Calculated properties

NiO (nickelous oxide) (R-3m), Te at the Ni position, 1 in 14 | HSE | net spin moment of the cell: 0.000 μB | largest spin moment on one atom: 1.650 μB